{"formula": "3C-SiC", "case": "Nb_{C} center, q = +3, Nb relaxed off-site to a vacancy–interstitial-like geometry, no electron–phonon scattering, defect density 1e20 cm⁻³", "xc": "r2SCAN + T-matrix and Boltzmann transport", "remark": "this method missed its lab check on dopants that give free carriers; the defect's scattering is probably a little low; may not be converged in the phonon mesh", "κ_L at 200 K [W/mK]": 212, "κ_L at 400 K [W/mK]": 128, "κ_L at 600 K [W/mK]": 95.6}
{"formula": "ZnInGaO4", "sg": "R3m, rhombohedral", "case": "Sb_{Ga} center, ordered supercell, charge state 0, 1E+20 defects/cc, isotropic average", "xc": "PBEsol (partly with r2SCAN force constants) + T-matrix and Boltzmann transport", "remark": "the same calculation in r2SCAN missed its lab check; the real, disordered material conducts heat much less well", "κ_L at 200 K [W/mK]": 24.2, "κ_L at 400 K [W/mK]": 11.9, "κ_L at 600 K [W/mK]": 8.01}
{"formula": "AlN", "case": "O_{i} center, q = +1, S = 1/2, no electron-phonon scattering, defect density 1e20 cm⁻³, orientational average", "xc": "PBEsol (partly with r2SCAN force constants) + T-matrix and Boltzmann transport", "remark": "the same calculation in r2SCAN missed its lab check on dopants that give free carriers; the defect's scattering is probably a little low; leaves out scattering by the defect's spin or reorientation", "κ_L at 200 K [W/mK]": 238, "κ_L at 400 K [W/mK]": 119, "κ_L at 600 K [W/mK]": 82.5}
{"formula": "InP", "case": "Pt_{In} center, net charge -1 per defect, number density 1 x 10^20/cm^3, scattering by free charge carriers excluded", "xc": "r2SCAN + T-matrix and Boltzmann transport", "remark": "this method missed its lab check on dopants that give free carriers; the defect's scattering is probably a little low; rough, as its electronic state depends on the k-points", "κ_L at 200 K [W/mK]": 26.6, "κ_L at 400 K [W/mK]": 15.7, "κ_L at 600 K [W/mK]": 11.3}
{"formula": "zinc-blende GaAs", "sg": "F-43m", "case": "Al on Ga's site, neutral, 1e20 defects/cm³", "xc": "r2SCAN + T-matrix and Boltzmann transport", "remark": "this method missed its lab check", "κ_L at 200 K [W/mK]": 56.2, "κ_L at 400 K [W/mK]": 27.1, "κ_L at 600 K [W/mK]": 17.5}
{"formula": "alpha-Al2O3", "sg": "R-3c, rhombohedral", "case": "Ta_{Al} center, charge state +2, free-carrier scattering neglected, defect concentration 1 × 10²⁰ cm⁻³, directionally averaged", "xc": "HSE06 (partly with r2SCAN force constants) + T-matrix and Boltzmann transport", "remark": "the same calculation in r2SCAN missed its lab check on dopants that give free carriers; the defect's scattering is probably a little low; may not be converged in the phonon mesh", "κ_L at 200 K [W/mK]": 36.3, "κ_L at 400 K [W/mK]": 18.7, "κ_L at 600 K [W/mK]": 13.2}